When NiVB (space group No. 62) is calculated with DFT (r2SCAN), the net magnetization is 0.0 Bohr magnetons per atom.
When Hf<sub>3</sub>Y<sub>2</sub>N<sub>6</sub> (space group No. 12) is calculated with hybrid DFT (HSE06), the calculated band-gap energy is 1.5 eV.
We ran Boltzmann equation in r²SCAN on NiMgO<sub>3</sub> (space group No. 148) (temperature: 300) and found that its directionally averaged lattice thermal conductivity κ<sub>L</sub> at 300 K from the r2SCAN phonon BTE is 24.45 W m-1 K-1, its lattice thermal conductivity along the least conductive direction at 300 K (BTE, r2SCAN) is 18.63 W m-1 K-1, its max-to-min anisotropy ratio of the phonon thermal conductivity at 300 K from r²SCAN BTE calculations is 1.47, its mean relative spectral width of the phonon modes at 300 K from Boltzmann transport theory at the r²SCAN level is 0.72 % and its Wigner coherence term as a fraction of the total lattice thermal conductivity at 300 K (r2SCAN, Boltzmann transport) is 1.07 %.
When In<sub>2</sub>Pt<sub>3</sub>Sb (space group No. 15) is calculated with r²SCAN, intrinsic part, bands filled at 300 K, the r2SCAN spin Hall conductivity with spin polarization parallel to the spin current is 249 ħ/e S/cm and the σ<sub>SH</sub> (r2SCAN) is 295 ħ/e S/cm.
We ran r²SCAN+D4 on Ge<sub>2</sub>Si<sub>3</sub>As (space group No. 166) and found that its bulk modulus K is 54 GPa.
When MnSr<sub>8</sub>Ge (space group No. 129) is calculated with DFT (r2SCAN), the average volume per atom is 47 Å3/atom.
We ran a learned potential, harmonic, on a structure that the potential relaxed and DFT didn't on AgSn3 (space group Pm-3m) and found that its frequency of the softest zone-centre optic mode with a machine-learning interatomic potential (negative when imaginary) is 33 1/cm, its ω<sub>max</sub>(Γ) (MLIP, no LO-TO splitting) is 107 1/cm, its phonon ω<sub>min</sub> over cell-doubling q (ML potential, < 0 if imaginary) is -32 1/cm, its imaginary soft-mode frequency from an ML potential (most negative value, 0 if none) is -32 1/cm and its maximum phonon frequency (machine-learning potential) is 131 1/cm.
We ran the bands' velocities (r²SCAN, with PBEsol's spin-orbit correction) on NiLuSi<sub>3</sub> (space group No. 65) (spin-orbit: if heavy) and found that its plasma frequency ω<sub>p</sub> (r²SCAN, with any spin-orbit correction) is 4.39 eV.